NiPdAgSn (space group P4/mmm), 2/2 superlattice by GGA-PBE (remark: doubtful: it includes the strain energy of another functional's geometry) → formation energy per atom -0.19 eV atom⁻¹
VSSe, 2D sheet by PET-OMat-S (machine-learned potential) (remark: doubtful: it includes the strain energy of another functional's geometry) → formation energy per atom -0.78 eV atom⁻¹
GeSiCSn (space group P3m1) by r2SCAN+rVV10 (remark: doubtful: it includes the strain energy of another functional's geometry) → formation energy per atom 0.35 eV atom⁻¹
Mg2CdAsP (space group P-4m2), 2/2 superlattice by MACE-MPA-0 (machine-learned potential) → formation energy per atom -0.36 eV atom⁻¹
GeScSbSe4, 2D sheet by PET-OMat-S (machine-learned potential) (remark: doubtful: it includes the strain energy of another functional's geometry) → formation energy per atom -0.40 eV atom⁻¹
K2SeBr6 (space group Fm-3m) by r²SCAN → formation energy per atom -1.13 eV atom⁻¹
LiAuB2C2 (space group P-3m1) by r2SCAN+rVV10 → formation energy per atom 0.00 eV atom⁻¹
Ga2InN3 (space group P3m1) by SevenNet-l3i5+D3(BJ) (machine-learned potential) → formation energy per atom -0.35 eV atom⁻¹
ZrAlFe4 (space group Pmma), 2/2 superlattice by MACE-MPA-0 (machine-learned potential) → formation energy per atom -0.25 eV atom⁻¹
L10 NiPd, 1/1 superlattice by revPBE (remark: doubtful: it includes the strain energy of another functional's geometry) → formation energy per atom 0.07 eV atom⁻¹
A15 Nb3Pt (space group Pm-3n) by SevenNet-l3i5 (machine-learned potential) → formation energy per atom -0.39 eV atom⁻¹
CdAlGaS4 (space group P2), 2/2 superlattice by GGA-PBEsol (remark: doubtful: it includes the strain energy of another functional's geometry) → formation energy per atom -0.86 eV atom⁻¹
HfNbCN (space group R3m) by PET-OMat-S (machine-learned potential) → formation energy per atom -1.13 eV atom⁻¹
Al2SbAs (space group P-4m2), 1/1 superlattice by GGA-PBEsol → formation energy per atom -0.24 eV atom⁻¹
Ca4AsPO (space group I4mm), 3/3 superlattice by GGA-PBEsol → formation energy per atom -1.74 eV atom⁻¹
CrMoNi6 (space group P2_1/m), 2/2 superlattice by MACE-MPA-0 (machine-learned potential) (remark: not the ground state) → formation energy per atom -0.05 eV atom⁻¹